Calculated properties

Within r²SCAN, AgCoHf4 (space group P4/mmm) is found to have a V/N of 19.1 Å3/atom. ordered Ta0.5Nb1.5WZn (space group I4mm) was studied in r²SCAN, where its V/N equals 16.4 Å3/atom. IrRbSe2 (space group R-3m) was studied in LDA, where its V/N equals 22.8 Å3/atom. Within rev-vdW-DF2, GaAu2BaGe (space group I-4m2) ((110)-plane biaxial strain: -2.25%) is found to have a V/N of 23.3 Å3/atom.